First-principles data

Task: estimate the PBEsol result for coloradoite (mercury(II) telluride) (under biaxial strain of -1% in the (110) plane).
Answer: strain energy 1.408 meV per atom and mean biaxial stress (tension positive) -0.669 GPa

Task: estimate the MACE-MPA-0 (machine-learned potential) result for Ta2OsIr2NiZn2 (C222).
Answer: mean atomic volume 14.7 Å³ per atom

Q: What does PBEsol give for PbCdSe2 (P6_3mc)?
A: The electron effective mass m* is 0.26 m_e.

Task: estimate the TASK result for W5P4 (I4/m).
Answer: N(E) within ~0.2 eV of EF 0.286 states/eV per atom

Q: What does SG4 give for Hf2W2C3 (C2/m)?
A: The N(E) within ~0.2 eV of EF is 0.406 states/eV per atom.

Q: What does r2SCAN give for bismuth disulfide (C2/m) (at a pressure of 1 GPa)?
A: The computed smallest valence-to-conduction band gap at the same k-point is 1.585 eV.

Q: What does PBEsol give for HgCdSTe (R3m) (under biaxial strain of +1% in the (0001) plane)?
A: The mean atomic volume is 30.0 Å³ per atom.

Q: What does MACE-MPA-0 (machine-learned potential) give for Sr3Li2Zn2Sb4 (P-3m1)?
A: The B0 is 39 GPa.